Simulation summary

When ZrInAgSe3 (space group P21/m, monoclinic) is calculated with r2SCAN+rVV10 shifted to the HSE06 gap, the refractive index n (λ → ∞) is 3.37, the ε_inf is 11.3, the index of refraction n for 589 nm light is 4.37, the long-wavelength birefringence is 0.334, the birefringence (λ = 589 nm) is 1.473 and the photon energy at which the direct absorption coefficient reaches 1 μm⁻¹ is 1.11 eV.